Calculated properties

[DFT-r2SCAN] Mg3MnCo2 [Fd-3m]: largest sphere-integrated spin magnetisation = 3.22 Bohr magnetons, mean spin-splitting energy over the uppermost 1 eV of the occupied bands = 0.041 eV, average spin splitting within 1 eV above the conduction band minimum = 0.075 eV, maximum spin polarisation of the current = 43 %, E(best non-AM order) − E(best AM order) = 3.9 meV per magnetic atom
[DFT-r2SCAN] K2AuO2 [I4/mmm, #139]: largest sphere-integrated spin magnetisation = 0.33 Bohr magnetons
[DFT-r2SCAN] NiPt6In [P4/mmm]: largest sphere-integrated spin magnetisation = 1.20 Bohr magnetons
[r2SCAN+U] Sc2VMoO6 [R3]: largest sphere-integrated spin magnetisation = 1.69 Bohr magnetons
[r2SCAN+rVV10] Ba2YBi2 [Ibam]: largest sphere-integrated spin magnetisation = 0.34 Bohr magnetons
[DFT-r2SCAN] Sr2Ru3O10 [P-1, #2]: largest sphere-integrated spin magnetisation = 1.17 Bohr magnetons
[DFT-r2SCAN] Ca3Ce2PuP6 [C2/m, #12]: largest sphere-integrated spin magnetisation = 4.22 Bohr magnetons
[DFT-r2SCAN] Mg14ZrV [Amm2]: largest sphere-integrated spin magnetisation = 2.94 Bohr magnetons